Computed values

Q: What does DFT-PBEsol give for V<sub>5</sub>InBC [Imm2]?
A: The calculated band gap is 0.0 eV.

Task: estimate the HISS+SOC result for the La<sub>2</sub>ZnPtO<sub>6</sub> (11-20) surface [R-3] (5.7 Å thick).
Answer: calculated band gap 2.8 eV

Task: estimate the HISS result for the KInS (001) surface [Cmcm] (9.0 Å thick).
Answer: calculated band gap 1.6 eV

Task: estimate the HSEsol result for a (010) film of GaAl2N3 (about 14 Å thick ({110} on the underlying cubic axes), with In for the outermost Al).
Answer: calculated band gap 2.5 eV

Task: estimate the vdW-DF-cx result for a 2D sheet of HfTiV<sub>2</sub>Se<sub>8</sub> [C2/m] (number of layers: 2).
Answer: calculated band gap 0.0 eV

Q: What does DFT (r2SCAN) give for Ta2Pb2Se3S [Cm]?
A: The calculated band gap is 0.0 eV.

Task: estimate the MS1 result for a nanosheet of SnTiHfS6 [R3] (2 layers thick) (remark: doubtful: the cells may differ in a second way, such as a distortion that only some of them made, so their differences needn't come from the stated change).
Answer: calculated band gap 0.9 eV

Q: What does r²SCAN-L give for Y<sub>5</sub>CS<sub>5</sub> [C2/m]?
A: The calculated band gap is 0.0 eV.

Task: estimate the DFT (r2SCAN) result for Mg2CdZnTe4 [R3m].
Answer: calculated band gap 1.7 eV

Q: What does DFT (r2SCAN) give for the YAu<sub>4</sub> (001) surface [C2/m] (9.4 Å thick)?
A: The calculated band gap is 0.0 eV.

Task: estimate the HSE12 result for a (110)-cut slab of KNa<sub>2</sub>P (film thickness ~8 Å, plane indexed on the ordered lattice, In replacing the outermost Na atoms).
Answer: calculated band gap 0.0 eV

Task: estimate the HSE12s result for a 2D sheet of SnGeTe<sub>2</sub> [R3m] (1 monolayer).
Answer: calculated band gap 0.7 eV

Task: estimate the hybrid DFT (HSE06) result for the α-TeVO<sub>4</sub> (001) surface (18.1 Å thick).
Answer: calculated band gap 2.7 eV

Task: estimate the HISS result for VPdAg [C2/c].
Answer: calculated band gap 0.0 eV

Q: What does r²SCAN+rVV10 give for the (010) surface plane of lithium azide (LiN<sub>3</sub>) (11.5 Å thick)?
A: The calculated band gap is 4.2 eV.

Task: estimate the HSE12+SOC result for the KNaHg<sub>2</sub>Br<sub>6</sub> (11-20) surface [R-3] (3.6 Å thick).
Answer: calculated band gap 4.3 eV

Q: What does MS1 give for the Ca<sub>5</sub>S<sub>4</sub>Se (110) surface [C2/m] (7.6 Å thick)?
A: The calculated band gap is 2.6 eV.

Q: What does HSEsol give for a (0001)-cut slab of Mn<sub>2</sub>Ga<sub>2</sub>Si (film thickness ~10 Å, plane indexed on the ordered lattice, In replacing the outermost Ga atoms)?
A: The calculated band gap is 0.0 eV.

Q: What does HLE16 give for the SrPb<sub>2</sub>Te<sub>3</sub> (11-20) surface [P-3m1] (11.5 Å thick)?
A: The calculated band gap is 1.4 eV.

Q: What does hybrid DFT (HSE06) give for the MgLu<sub>2</sub>TiO<sub>6</sub> (11-20) surface [R-3] (8.1 Å thick)?
A: The calculated band gap is 5.0 eV.

Task: estimate the hybrid DFT (HSE06) result for Al<sub>4</sub>P<sub>3</sub>N [Pm-3m].
Answer: calculated band gap 0.0 eV

Task: estimate the PBEsol+DMFT result for a (110)-cut slab of Ti<sub>3</sub>V (thickness: approx. 11 Å).
Answer: calculated band gap 0.0 eV

Task: estimate the hybrid DFT (HSE06) result for Y<sub>2</sub>TaNbSe<sub>8</sub> [C2].
Answer: calculated band gap 0.5 eV

Task: estimate the DFT (r2SCAN) result for Ta<sub>2</sub>CS<sub>2</sub> [C2/m].
Answer: calculated band gap 0.0 eV

Q: What does DFT (r2SCAN) give for the V<sub>7</sub>Rh (100) surface [I4/mmm] (4.2 Å thick)?
A: The calculated band gap is 0.0 eV.

Task: estimate the DFT (LDA) result for MoCu<sub>5</sub> [R32].
Answer: calculated band gap 0.0 eV

Q: What does hybrid DFT (HSE06) give for the MoGeSi (100) surface [P4/nmm] (5.1 Å thick)?
A: The calculated band gap is 0.0 eV.

Task: estimate the DFT-PBEsol result for the (100) surface of CaMnNiP2 [I-4m2] (5.7 Å film).
Answer: calculated band gap 0.0 eV

Q: What does HSE12s give for the Sc<sub>4</sub>PtNi<sub>3</sub> (11-20) surface [R-3m] (8.9 Å thick)?
A: The calculated band gap is 0.0 eV.

Task: estimate the hybrid DFT (HSE06) result for the InGa<sub>2</sub>Sb<sub>3</sub> (110) surface [Cmc2<sub>1</sub>] (8.6 Å thick).
Answer: calculated band gap 1.5 eV

Q: What does r²SCAN+SOC give for the (110) surface of TiTaMo2 [Cmcm] (10.3 Å film)?
A: The calculated band gap is 0.0 eV.

Q: What does hybrid DFT (HSE06) give for PdNiGe [P4/nmm]?
A: The calculated band gap is 0.0 eV.